Computed values

According to DD-RSH-CAM, interstitial As in 1T-HfS2 (P-3m1) (remark: the guest may have taken a host atom's site) has a distance from the As atom to its nearest neighbour, S (charge +3) of 2.28 Å. According to LAK on r²SCAN geometries, a Ga atom (bonded to 5 O; to 4 O without the defect; 3.85 Å from the defect) at interstitial H (charge -1; as a hydroxyl; nearest metals Ga at 2.2 Å, Ga at 2.7 Å, Ga at 3.0 Å, Ga at 3.2 Å and Ga at 3.3 Å) in amorphous Ga2O3 (remark: such values missed their lab check; a learned potential made the glass; metals trap two of the electrons, and in HSE06 such forms are almost never as stable as charge +1; includes a lasting rearrangement of the glass) has a quadrupole coupling C_Q of ⁷¹Ga of 26.5 MHz. At the PBEsol on HSE06 geometries level, the copper–nitrogen complex (Cu_Zn–N_O) in wurtzite ZnO (charge +2, spin 1, about Cs symmetry, nucleus: Zn with 3 O at 1.95 Å and 1 N at 2.13 Å, 2.13 Å from the atom with the most spin) (remark: the isotropic part lacks core polarization) shows an isotropic ⁶⁷Zn hyperfine coupling a of 18.3 MHz and an axial ⁶⁷Zn hyperfine coupling b (A∥ = a + 2b) of 1.74 MHz. According to ωB97M-V/SMD//B3LYP-D4 with no outer waters, [Co(H₂O)₆]²⁺ + SO₄²⁻ = [Co(SO₄)(H₂O)₅] + H₂O (aqueous) (ligand, in any protonation state: sulfate) (remark: this method missed its lab check; the method's mean absolute error on like measurements is 8.1 log units) has a log10 of the binding constant at 25 °C of 10.2 and a standard Gibbs energy of reaction at 25 °C of -58.4 kJ/mol. At the r²SCAN level, cleavage fracture on (112̄0) planes in GeTe (R3m) (polar rhombohedral structure, with a stepped cut in a cell of 6.08 × 8.81 Å at 94°) (remark: not checked against measurements) shows a relaxed work of separation (both faces together, for the lowest structure found in r2SCAN) of 0.656 J/m². At the HSE level, ruthenium at an interstitial site in 2H-WSe₂ (remark: a lower state may be missing; less sure for a partly filled d or f shell; this method missed its lab check) shows a transition level above valence band (+1/0) of 0.63 eV, a transition level below conduction band (+1/0) of 0.89 eV, a transition level above valence band (0/-1) of 1.09 eV and a transition level below conduction band (0/-1) of 0.43 eV. At the optB88-vdW//rev-vdW-DF2 level, the reaction cyclo[CH(Si)CHCHCHCH]* → (Cp)* + Si* on Si-terminated PtSi(011) (axes b < a < c) (remark: the same calculation in rev-vdW-DF2 missed its lab check) shows an activation barrier from the adsorbed reactant of 0.65 eV. According to r²SCAN+rVV10, the etch step *OH + *OH → *O + H2O(g) (H2O forming from OH and a neighbouring OH; once the site has reacted with 2 HF) on bare anatase TiO2(101) (1.16 nm² cell) (remark: not checked against measurements; the initial surface may have a lower form) has an activation barrier of 0.64 eV and a reverse barrier (from the adsorbed products) of 0.29 eV. According to r²SCAN, an O atom (bonded to 3 Ga and 1 Zn; 3.28 Å from the defect) at interstitial H (charge -1; as a hydroxyl; nearest metals In at 2.5 Å, In at 2.7 Å, Ga at 2.9 Å, In at 3.0 Å and Ga at 3.0 Å) in amorphous InGaZnO4 of low density (5.53 g/cm³) (remark: such values missed their lab check; a learned potential made the glass; it may ionize in a larger cell; metals trap two of the electrons, and in HSE06 such forms are almost never as stable as charge +1) has a quadrupole coupling C_Q of ¹⁷O of 4.03 MHz and a field-gradient asymmetry η of 0.53. At the r²SCAN-D4//ωB97X-D3(BJ) level, the gas-phase DEA reaction CrOF₄ + e⁻ → CrOF₃⁻ + F (remark: not checked against measurements) shows a thermochemical threshold energy at 0 K of -0.96 eV. At the RPBE//r²SCAN+rVV10 level, the etch step (*Si)3Si• + SF4(g) → (*Si)3SiF + SF3(g) (the dangling bond taking F from SF4) on (111) surface of silicon with one F atop every top-layer Si atom (1.15 nm² surface cell) (remark: r2SCAN+rVV10 missed its lab check on barriers; semilocal DFT tends to lower or remove radicals' barriers) shows an activation barrier (from the adsorbed state) of 0.11 eV, a transition-state energy (relative to the separated reactants) of 0.29 eV, a reverse barrier (from the adsorbed products) of 1.87 eV and an overall barrier (largest rise from any state to a later one, desorption included) of 0.29 eV. According to HSE06 (partly with r²SCAN force constants) + T-matrix and Boltzmann transport, Au on Mg's site in MgO (Fm-3m) (charge -1, no free-carrier scattering, 1e20 defects/cm³) (remark: the same calculation in r2SCAN missed its lab check on dopants that give free carriers; the defect's scattering is probably a little low) has a mean phonon-defect scattering rate (2 THz) of 410 ns⁻¹, a mean phonon-defect scattering rate (3 THz) of 16 ns⁻¹, a mean phonon-defect scattering rate (4 THz) of 21 ns⁻¹, a mean phonon-defect scattering rate (6 THz) of 50 ns⁻¹, a mean phonon-defect scattering rate (8 THz) of 120 ns⁻¹ and a mean phonon-defect scattering rate (12 THz) of 190 ns⁻¹.